Simulation summary

| crystal | symmetry | system | functional | remark | result | lab value |
|---|---|---|---|---|---|---|
| Ba2MgC6O6N6 (10-11) | R-3 | - | r²SCAN | perhaps lowered by a distortion | specific surface energy 0.5 J/m2 | - |
| MgInAlTe4 | I-4 | - | G0W0@r²SCAN (with r²SCAN's spin-orbit coupling added) | - | calculated min. direct gap (G0W0, incl. SOC) 1.99 eV; calculated G₀W₀+SOC gap difference Eg(direct) − Eg(fundamental) 0.00 eV | - |
| CaPb3Se4 (201) | Cmmm | - | r²SCAN+rVV10 | - | specific surface energy 0.4 J/m2 | - |
| CaMg2Cu2 | C2/m | - | r²SCAN | - | bulk modulus 46 GPa | - |
| α-AgSbS2 | C2/c | - | derived from the RPA on the volume (on r²SCAN's orbitals) | - | ρ_RPA 5.18 g/cm^3 | density 5.19 g/cm³ (miargyrite) |
| ZrVSi | P4/nmm | - | derived from r²SCAN and from the RPA on formation and cohesion (on r²SCAN's orbitals) | - | abs(ΔEf(RPA) − ΔEf(DFT)) 0.04 eV/atom | - |
| Zr5Pb3 (10-12) | P6_3/mcm | - | r²SCAN | - | specific surface energy 1.4 J/m2 | - |
| HfTi3C4 | Pm-3m | - | r²SCAN | - | cell volume per atom 11 Å3/atom | - |
| orthorhombic silicon(IV) sulfide (120) | - | - | r²SCAN+rVV10 | - | specific surface energy 0.1 J/m2 | - |
| Ca4Ni3C5 | C2/m | - | r²SCAN | - | mass density 3.54 g/cm^3; formation energy with respect to competing phases -23 meV per atom; cohesive energy 5.29 eV/atom; density of states at the Fermi level 0.20 per eV per atom | - |
| CaBi2O6 | P-31m | - | r²SCAN | - | magnetization M 0.0 μ_B/atom | - |
| AlTaO4 (aluminium tantalate) | Pbcn | - | r²SCAN | - | bulk modulus 262 GPa | - |
| Ca6Co3FeO12 | C2 | - | the RPA on the spins' coupling (on r²SCAN+U's orbitals) | too small to rank the orders | RPA energy difference ΔE = E(AFM) − E(FM) 1 meV per magnetic atom | - |
| Ba2Sb2O7 | Imma | - | r²SCAN+rVV10 | - | magnetization M 0.0 μ_B/atom | - |
| CaPtIn2 | Cmcm | - | r²SCAN | - | cell volume per atom 23 Å3/atom | - |
| MgAl2GeN4 | Pmn2_1 | - | AFQMC on cohesion (with the RPA's size correction) | - | AFQMC atomization energy per atom 5.212 eV/atom; fraction of the cohesive energy due to electron correlation 39 % | - |
| Fe4AlGe | P3m1 | - | r²SCAN | - | magnetization M 1.0 μ_B/atom | - |
| Nb8Mn (321) | I4/mmm | - | r²SCAN | - | specific surface energy 2.5 J/m2 | - |
| MoF3 | R-3c | - | the RPA on the spins' coupling (on r²SCAN+U's orbitals) | - | RPA energy difference ΔE = E(AFM) − E(FM) -28 meV per magnetic atom; exchange coupling J through a single anion (RPA) -4.6 meV | - |
| PdAs2 | C2/c | - | HSE06 | - | calculated band-gap energy 0.8 eV | - |
| Ba4SnS5 | I4 | - | r²SCAN+rVV10 | - | bulk modulus 44 GPa | - |
| LiYF4 | I41/a | - | HSE06 | - | calculated band-gap energy 10.3 eV | optical gap 10.5 eV (host band transition energy) |
| TaV5C3 | C2/m | (001) surface | r²SCAN | - | specific surface energy 2.8 J/m2 | - |
| YAu3Ga2 | Pnma | - | r²SCAN | - | mass density 11.59 g/cm^3; formation energy with respect to competing phases 16 meV per atom; cohesive energy 3.92 eV/atom; density of states at the Fermi level 0.28 per eV per atom | - |
| Ra2CoNi4Ge4 | C2/m | - | r²SCAN | the magnetic order is undecided | magnetization M 0.1 μ_B/atom | - |
| TiVO4 | P2/c | - | r²SCAN+U | - | mass density 4.49 g/cm^3 | - |
| MgZnS2 (100) | P-4m2 | - | r²SCAN | - | specific surface energy 0.6 J/m2 | - |
| Lu2MnSn2 (001) | C2/m | - | r²SCAN | - | specific surface energy 1.0 J/m2 | - |
| TeSeO4 | Ima2 | (11-1) surface | r²SCAN | may be polar | specific surface energy 0.7 J/m2 | - |
| Nd2Ti2O7 (neodymium dititanate) | P2_1 | - | PBEsol+DMFT at 600 K, paramagnetic | 4f moments left out | maximum instantaneous local moment along a single axis (DMFT) 1.18 μB; largest long-time local moment (z component, paramagnetic DMFT) 0.03 μB | - |
| D022-MgAl3 | - | - | r²SCAN | - | formation energy from the elements 0.0 eV/atom | - |
| Ti2V4O9 | P-3c1 | - | HSE06 | - | calculated smallest direct gap 1.81 eV; mass density 4.81 g/cm^3; formation energy with respect to competing phases -4 meV per atom | - |